Calculated properties

An O atom (bonded to 2 In and 1 Ga; 2.97 Å from the defect) at interstitial H (charge -1; as a hydroxyl; nearest metals Ga at 2.3 Å, Ga at 2.6 Å, In at 2.9 Å, Ga at 2.9 Å and Zn at 3.0 Å) in a-InGaZnO4 obtained at a quenching rate of 270 K ps⁻¹ was studied in HSE06 on r2SCAN geometries (remark: such values missed their lab check; a learned potential made the glass; metals trap two of the electrons, and in HSE06 such forms are almost never as stable as charge +1; includes a lasting rearrangement of the glass), where its C_Q(¹⁷O) equals 5.66 MHz.